First-principles data

1. Ir2MnGa (space group Fm-3m): DFT-r2SCAN ρ 15.25 g/cc, energy relative to the most stable decomposition products -15 meV atom⁻¹, atomization energy per atom 5.58 eV per atom, Fermi-level density of states 0.43 per eV per atom
2. AgCdVO₄ (space group Cmcm): r2SCAN+rVV10 ρ 5.98 g/cc, energy relative to the most stable decomposition products -22 meV atom⁻¹, atomization energy per atom 4.76 eV per atom